formula & space group & case & functional & result \\
\hline
AgLiCl2 & R-3m & - & PBEsol & E$_{form}$ -1.13 eV per atom \\
TaNbN2 & P-6m2 & (11-20) surface, 5.9 Å film & PBEsol & electronic DOS in a window of about ±0.2 eV centered on the Fermi energy 0.621 states/eV per atom \\
(100)-oriented CrB-type NiB surface & - & 4.3 Å slab & BLYP & electronic DOS in a window of about ±0.2 eV centered on the Fermi energy 0.543 states/eV per atom \\
Sr2HfZrO6 & C2/m & - & PBEsol & calculated energy gap 3.67 eV \\